{"formula": "monoclinic ZrO2", "sg": "P21/c", "case": "Ta on Zr's site next to a vacancy of O, charge -1, on the O site with 4 Zr at 2.15 to 2.27 Å, atom: Zr with 6 O at 2.11 to 2.23 Å, 2.1 Å from the defect", "xc": "HSE06 ΔSCF on r²SCAN geometries", "remark": "such values missed their lab check, which had only other elements", "ΔBE(Zr 3d) vs. defect-free bulk [eV]": -1.92}